[La(H2PO4)2(H2O)7]+ (solvent: water), tricapped trigonal prismatic, singlet, ligand bound by 2 phosphoryl O, protonated at phosphoryl O ×4; ligand, in any protonation state: phosphate by ωB97M-V/SMD//B3LYP-D4 with no outer waters → min. WBO(La–O_phosphoryl) 0.32, highest Wiberg bond order from La to the ligand's phosphoryl O 0.34, La–Ow Wiberg bond index (min) 0.19, largest La–water Wiberg bond order 0.25